{"compound": "amorphous InGaZnO₄ generated with a cooling rate of 3 K/ps", "system": "H atom (of a hydroxyl; nearest O at 0.990 and 1.76 Å; its O has In at 2.17 Å (which has 6 O), In at 2.18 Å (6 O), In at 2.37 Å (4 O)) at interstitial H (charge -1; as a hydroxyl; nearest metals Zn at 2.2 Å, In at 2.6 Å, Ga at 2.6 Å, In at 2.7 Å and In at 2.8 Å)", "method": "LAK on r²SCAN geometries", "remark": "such values missed their lab check, which had only other elements; a learned potential made the glass; metals trap two of the electrons, and in HSE06 such forms are almost never as stable as charge +1; includes a lasting rearrangement of the glass", "quadrupole coupling C_Q of ²H [MHz]": 0.214, "field-gradient asymmetry η": 0.11}